Calculated properties

With optPBE-vdW, we obtain for the (010) surface of InGa2As2Sb [Cm] (film 6.3 angstroms in thickness) (remark: doubtful: it includes the strain energy of another functional's geometry) a surface formation energy of 0.6 J/m^2. Calculations on the (100) surface of K2Sn3Te5 [C2/m] (film 13.6 angstroms in thickness) with MS0 (remark: doubtful: it includes the strain energy of another functional's geometry) yield a surface formation energy of 0.1 J/m^2. With PBEsol, we obtain for the (010) surface of MgCoAs [Pnma] (film 9.8 angstroms in thickness) a surface formation energy of 1.3 J/m^2. Calculations on the (100) surface of NpPd2Ge2 [I4/mmm] (film 4.1 angstroms in thickness) with PBEsol yield a surface formation energy of 1.4 J/m^2. With PBEsol, we obtain for the (110) surface of AuSnSb2 [I-42d] (film 4.5 angstroms in thickness) a surface formation energy of 0.5 J/m^2. With LDA, we obtain for the (0001) surface of NpPd3 [P63/mmc] (film 7.1 angstroms in thickness) (remark: doubtful: it includes the strain energy of another functional's geometry) a surface formation energy of 1.7 J/m^2. With r2SCAN, we obtain for the (010) surface of Y2SSe2 [Immm] (film 8.4 angstroms in thickness) a surface formation energy of 0.5 J/m^2. With HSE06, we obtain for the (100) surface of Zr2AgAl2 [P4/mbm] (film 16.6 angstroms in thickness) (remark: doubtful: it includes the strain energy of another functional's geometry) a surface formation energy of 1.9 J/m^2. Calculations on the (10-10) surface of Y2ZrRh3 [P-3m1] (4.1 Å film) with PET-OMat-S (machine-learned potential) yield a surface formation energy of 1.3 J/m^2. With r²SCAN+SOC, we obtain for the (110) surface of ordered Hf0.5Ti0.5Ag [P4mm] (film 7.1 angstroms in thickness) (remark: doubtful: it includes the strain energy of another functional's geometry) a surface formation energy of 1.8 J/m^2. With HSE06, we obtain for the (110) surface of Ti3Au5 [P4/mmm] (film 12.0 angstroms in thickness) (remark: doubtful: it includes the strain energy of another functional's geometry) a surface formation energy of 1.2 J/m^2. With r2SCAN, we obtain for the (001) surface of Rb2CoO3 [Cmce] (film 13.0 angstroms in thickness) (remark: not the ground state; doubtful: the cells may be in different spin or electronic states, so their differences needn't come from the stated change) a surface formation energy of 0.4 J/m^2. Calculations on the (100) surface of Pb2CdS3 [Imm2] (film 8.4 angstroms in thickness) with PBEsol yield a surface formation energy of 0.3 J/m^2. Calculations on the (100) surface of TiTaNbMo6 [Fmm2] (film 9.1 angstroms in thickness) with PBEsol yield a surface formation energy of 2.8 J/m^2. Calculations on the (100) surface of TiAl6 [C2/m] (film 14.2 angstroms in thickness) with PET-MAD-S 1.6 (machine-learned potential) yield a surface formation energy of 1.1 J/m^2. Calculations on the (100) surface of Li2AgAsS4 [I-42m] (film 8.3 angstroms in thickness) with PBEsol yield a surface formation energy of 0.5 J/m^2. Calculations on the (100) surface of NaPdTl2F6 [I4/mmm] (film 11.9 angstroms in thickness) with BEEF-vdW (remark: doubtful: it includes the strain energy of another functional's geometry) yield a surface formation energy of 0.4 J/m^2. Calculations on the (11-20) surface of ThCd2 [P6/mmm] (film 7.5 angstroms in thickness) with HSE06 (remark: doubtful: it includes the strain energy of another functional's geometry) yield a surface formation energy of 1.0 J/m^2. Calculations on the (100) surface of Z phase (TaCrN) (film 7.5 angstroms in thickness) with TM (remark: doubtful: it includes the strain energy of another functional's geometry) yield a surface formation energy of 3.8 J/m^2. Calculations on the (100) surface of YRh2Ga2 [P4/nmm] (6.3 Å film) with r²SCAN+SOC (remark: doubtful: it includes the strain energy of another functional's geometry) yield a surface formation energy of 1.5 J/m^2. With MACE-MPA-0 (machine-learned potential), we obtain for the (10-10) surface of SrMg2Ag2Sn2 [R-3m] (film 6.8 angstroms in thickness) a surface formation energy of 0.7 J/m^2. With r2SCAN, we obtain for the (100) surface of KAuBr3 [C2/m] (10.8 Å film) a surface formation energy of 0.2 J/m^2. Calculations on the (10-10) surface of ZrTaAlC [P63mc] (film 5.5 angstroms in thickness) with HSE06 (remark: doubtful: it includes the strain energy of another functional's geometry) yield a surface formation energy of 2.6 J/m^2. Calculations on the (100) surface of Ti2Mo2N3 [I4/mmm] (film 4.2 angstroms in thickness) with vdW-DF3-opt1 (remark: doubtful: it includes the strain energy of another functional's geometry) yield a surface formation energy of 2.0 J/m^2. With optPBE-vdW, we obtain for the (010) surface of Ba3LaO4 [Pmn21] (7.6 Å film) (remark: doubtful: it includes the strain energy of another functional's geometry) a surface formation energy of 0.3 J/m^2. With r2SCAN, we obtain for the (10-10) surface of Sc3AsS2 [P-3m1] (film 6.4 angstroms in thickness) a surface formation energy of 1.3 J/m^2. With r²SCAN+rVV10, we obtain for the (110) surface of CoNiZnGe [F-43m] (film 8.1 angstroms in thickness) a surface formation energy of 1.6 J/m^2. With HSE06, we obtain for the (001) surface of TaMoB [Cmcm] (film 7.9 angstroms in thickness) (remark: doubtful: it includes the strain energy of another functional's geometry) a surface formation energy of 3.9 J/m^2. With MACE-MPA-0 (machine-learned potential), we obtain for the (100) surface of iridium monoboride [Cmcm] (film 8.1 angstroms in thickness) a surface formation energy of 2.2 J/m^2. Calculations on the (001) surface of ordered Mg0.2Cd0.8O [I4/m] (film 4.6 angstroms in thickness) with HSE06 yield a surface formation energy of 0.6 J/m^2. Calculations on the (101) surface of Mg5Au4Ge [P4/mmm] (film 9.5 angstroms in thickness) with r2SCAN yield a surface formation energy of 1.1 J/m^2. With r2SCAN, we obtain for the (010) surface of SrFeN2 [P21/c] (film 15.3 angstroms in thickness) a surface formation energy of 1.0 J/m^2.